DFT results

[ωB97M-V without VV10//ωB97X-D3(BJ)] gaseous MoClBr2, name: dibromochloromolybdenum (remark: not checked against measurements): isotropic static electronic polarizability = 14.9 Å3
[ωB97M-V without VV10//ωB97X-D3(BJ)] gaseous W(NtBu)2(NMe2), name: bis(tert-butylimido)(dimethylamido)tungsten (remark: not checked against measurements): isotropic static electronic polarizability = 30.2 Å3
[ωB97M-V without VV10//ωB97X-D3(BJ)] gaseous GeH(OH), name: hydrido(hydroxo)germanium (remark: not checked against measurements): isotropic static electronic polarizability = 5.85 Å3
[ωB97M-V without VV10//ωB97X-D3(BJ)] gaseous SiMe3Et, name: ethyltrimethylsilane (remark: not checked against measurements): isotropic static electronic polarizability = 13.4 Å3
[ωB97M-V without VV10//ωB97X-D3(BJ)] gaseous SiMe3(NC4H8), name: trimethyl(pyrrolidino)silane (remark: not checked against measurements): isotropic static electronic polarizability = 17.4 Å3
[ωB97M-V without VV10//ωB97X-D3(BJ)] gaseous WCl5(SMe), name: pentachloro(methanethiolato)tungsten (remark: not checked against measurements): isotropic static electronic polarizability = 24.6 Å3
[ωB97M-V without VV10//ωB97X-D3(BJ)] gaseous Mo(iPr)Cl5, name: pentachloro(isopropyl)molybdenum (remark: not checked against measurements): isotropic static electronic polarizability = 24.7 Å3
[ωB97M-V without VV10//ωB97X-D3(BJ)] gaseous Ag(O2CH), name: (formato)silver (remark: not checked against measurements): isotropic static electronic polarizability = 6.10 Å3
[ωB97M-V without VV10//ωB97X-D3(BJ)] gaseous NiF2, name: nickel difluoride (remark: not checked against measurements): isotropic static electronic polarizability = 3.47 Å3
[ωB97M-V without VV10//ωB97X-D3(BJ)] gaseous MoSF3, name: trifluorosulfidomolybdenum (remark: not checked against measurements): isotropic static electronic polarizability = 8.93 Å3
[ωB97M-V without VV10//ωB97X-D3(BJ)] gaseous V(SiH3)Cl3, name: trichloro(silyl)vanadium (remark: not checked against measurements): isotropic static electronic polarizability = 17.0 Å3
[ωB97M-V without VV10//ωB97X-D3(BJ)] gaseous WCl5(NCMe), name: (acetonitrile)pentachlorotungsten (remark: not checked against measurements): isotropic static electronic polarizability = 23.1 Å3